Calculated properties

With r²SCAN, we obtain for orthorhombic BaSr4Zn2 (No. 65) a calculated band gap of 0.00 eV.

With r²SCAN, we obtain for cubic ZrNi4Sn (No. 216) a calculated band gap of 0.00 eV.